Simulation summary

a bilayer of GaSe-type GaInS2 (S-In-Ga-S from the bottom) on ZrS2 sliding from AbC AccA to AbC BaaB stacking, sites lettered from the bottom, anions in capitals, strained to a common lattice by HSE06-D3(BJ) on r²SCAN+rVV10 geometries (remark: not checked against measurements) -> change in the potential step ΔV = V(vacuum above) − V(vacuum below) -13.5 mV, reversible 2D polarisation P⊥ (half the absolute change in perpendicular dipole moment per unit area) 0.060 pC/m
parallel MoSi2N4 bilayer sliding from AbBcBbA BcCaCcB to AbBcBbA CaAbAaC stacking, 1 GPa out-of-plane compression, bottom-to-top site notation, anions capitalized by HSE06-D3(BJ) on r²SCAN+rVV10 geometries (remark: not checked against measurements) -> change in the potential step ΔV = V(vacuum above) − V(vacuum below) -309.7 mV, reversible 2D polarisation P⊥ (half the absolute change in perpendicular dipole moment per unit area) 1.371 pC/m
AbBcA BaCcB → AbBcA CbAaC slide of an α-In2Se3-type Al2Se3 bilayer, upper layer fourfold side up, lower fourfold side down, stacking listed bottom to top, anions in uppercase by HSE06-D3(BJ) on r²SCAN+rVV10 geometries (remark: not checked against measurements) -> change in the potential step ΔV = V(vacuum above) − V(vacuum below) -26.0 mV, reversible 2D polarisation P⊥ (half the absolute change in perpendicular dipole moment per unit area) 0.115 pC/m
bilayer of GaSe-type Ga2SSe (S-Ga-Ga-Se from the bottom) on SnS2 sliding from AbC AbbA to AbC BccB stacking, stacking listed bottom to top, anions in uppercase, layers strained to a common in-plane lattice constant by HSE06-D3(BJ) on r²SCAN+rVV10 geometries (remark: not checked against measurements) -> change in the potential step ΔV = V(vacuum above) − V(vacuum below) 3.4 mV, reversible 2D polarisation P⊥ (half the absolute change in perpendicular dipole moment per unit area) 0.015 pC/m